* SnGaCa (space group P63/mmc), at 2 GPa: r2SCAN cell length a 4.432 angstrom, cell length c 17.34 angstrom, D_calc 5.146 g/cm^3, average nearest-neighbour interatomic distance 2.839 angstrom, minimum first-shell coordination distance d_min of Ca 2.943 angstrom, longest Ca bond length in the first coordination shell 3.231 angstrom
* Sn2AgNi5 (space group R3m), at 2 GPa: r2SCAN cell length a 4.229 angstrom, cell length c 20.88 angstrom, D_calc 9.841 g/cm^3, average nearest-neighbour interatomic distance 2.516 angstrom, ⟨d⟩ from the Ag site to its 8 NNs 2.664 angstrom